DFT results

r²SCAN ΔSCF on r²SCAN+rVV10 geometries predicts that an O atom (in AlCl3HHfO2; bonded to H and Al; accepting an H bond from O) of the adsorbed product of the step Al-O-H* + HfCl4 → Al-O-HfCl3* + HCl (earlier: AlMe3 monomer binds at O-H and loses Me as CH4, then H2O replaces the grafted group's Me with OH, releasing CH4 (twice)) on α-cristobalite SiO<sub>2</sub>(101) surface with 4.9 single silanol groups per nm² (adsorbate coverage of 0.61 per nm²) (remark: its lab check passed, but had no case like this; the product may have lower forms) has a core-level O 1s binding energy (from the vacuum level of the adsorbate-free surface, calibrated to one measured line) of 537.82 eV, a core-level O 1s binding-energy shift (relative to the substrate's own line) of -0.16 eV, an initial-state part of the O 1s shift (relative to the substrate's own line) of -0.74 eV and a final-state (screening) part of the O 1s shift (relative to the substrate's own line) of 0.58 eV.
HSE06 ΔSCF on r²SCAN+rVV10 geometries predicts that a surface O atom (bonded to 2 Hf, and to Al of the adsorbate; accepting an H bond from O; 0.6 Å below the adsorbate-free surface's top heavy atom) beside intact adsorbed AlEt3 on hydroxylated monoclinic HfO2(-111), with 2.3 terminal OH and 2.3 bridging OH per nm² (coverage 0.76 per nm²) (remark: its lab check passed, but had no case like this; a bond of the surface opens) has a core-level O 1s binding energy (from the vacuum level of the adsorbate-free surface, calibrated to one measured line) of 535.28 eV and a core-level O 1s binding-energy shift (relative to the substrate's own line) of 0.09 eV.
PBEsol ΔSCF on r²SCAN+rVV10 geometries gives a surface O atom (bonded to H and Al, and to Si of the adsorbate; donating an H bond to I; 0.3 Å below the adsorbate-free surface's top heavy atom) beside reacted SiI4 (split into I3Si (on O) and I (with no bond to the surface)) on amorphous Al2O3 with 7.2 OH per nm² (coverage 0.90 per nm²) (remark: its lab check passed, but had no case like this; one small patch, and a learned potential made the glass; the surface is metastable, as it has a lower form; other products may be lower) a core-level O 1s binding energy (from the vacuum level of the adsorbate-free surface, calibrated to one measured line) of 537.96 eV and a core-level O 1s binding-energy shift (relative to the substrate's own line) of 1.92 eV.